Simulation summary

Within r²SCAN+rVV10, PdScAs (space group Pnma) is found to have a B0 of 136 GPa. Within PBEsol, Fe₄ZrMg (space group F-43m) is found to have a B0 of 160 GPa. Within r2SCAN, Al₁₁In₆Sc₄Mn₃O₃₆ (space group P321) is found to have a B0 of 205 GPa. Heusler SnFeCo₂ (space group Fm-3m) was studied in r2SCAN, where its B0 equals 182 GPa. MgBa₆F₁₄ (space group R-3) was studied in r2SCAN, where its B0 equals 57 GPa. Within r2SCAN, Th₂PON (space group P3m1) is found to have a B0 of 141 GPa. ordered Cd₀.₅Zn₀.₅Se (space group I-42d) was studied in r2SCAN, where its B0 equals 58 GPa. In₂CdSiAs₄ (space group I-42m) was studied in r²SCAN+rVV10, where its B0 equals 65 GPa. Within r²SCAN+rVV10, SrGe₄ (space group P-3m1) is found to have a B0 of 60 GPa. AlMn₃B (space group Pm-3m) was studied in r2SCAN, where its B0 equals 98 GPa. Be₄SiN₄ (space group P2/m) was studied in r2SCAN, where its B0 equals 235 GPa. Within r2SCAN, ZnIrTi (space group P-3m1) is found to have a B0 of 193 GPa.